First-principles data

A C atom (in C10H29N4Ta; bonded to 3 H and N; one of 6 alike) of reacted Ta(NtBu)(NMe2)3 (turned into C10H29N4Ta (with H2 from the slab, on O)) on α-cristobalite SiO2(101) with 4.9 single silanols per nm² (coverage 0.61 per nm²) was studied in PBEsol ΔSCF on r2SCAN+rVV10 geometries (remark: its lab check passed, but had no case like this; other products may be lower), where its C 1s binding energy (referenced to the vacuum level of the adsorbate-free surface, calibrated to one measured line) equals 291.54 eV.